compound & space group & method & result \\
\hline
terbium orthoniobate & Imm2, no. 44 & r²SCAN & ρ 3.95 g cm⁻³ \\
La5NiPb3 & P6_3/mcm, no. 193 & r²SCAN & magnetic moment per atom 0.08 μB per atom \\
ZrI2Cl2 & Cmmm, no. 65 & GGA-PBE & calculated min. direct gap 0.39 eV \\
thallium metaniobate & Ima2, no. 46 & r²SCAN & ΔE_f -2.33 eV per atom \\